Computed values

| Formula | Space group | System | Functional | Result |
|---|---|---|---|---|
| Hf5NbN6 | C2/m | +2% uniaxial strain along [100] | GGA-PBEsol | cell parameter a 10.20 Å; b-axis lattice constant 4.464 Å; lattice parameter c 6.285 Å; crystallographic density D_x 13.09 g/cm³; mean distance to the closest neighbouring atom 2.219 Å; min. N–1NN distance 2.194 Å |
| ordered Mg0.25Zn0.75Se0.5Te0.5 | P3m1 | +2.4% biaxial strain in the (0001) plane | GGA-PBEsol | cell parameter a 4.280 Å; lattice parameter c 27.23 Å; crystallographic density D_x 4.871 g/cm³; mean distance to the closest neighbouring atom 2.545 Å; min. Te–1NN distance 2.626 Å; maximum first-shell Te–neighbour separation r_max 2.793 Å |
| MnPtGe | P6_3/mmc | no spin | GGA-PBE | cell parameter a 4.278 Å; lattice parameter c 5.312 Å; crystallographic density D_x 12.73 g/cm³; mean distance to the closest neighbouring atom 2.532 Å |
| SnSi2O6 | C2 | - | GGA-PBE | cell parameter a 9.363 Å; b-axis lattice constant 4.964 Å; lattice parameter c 5.766 Å; crystallographic density D_x 3.358 g/cm³; mean distance to the closest neighbouring atom 1.669 Å; angle between the a and c axes of the conventional cell 90.74 ° |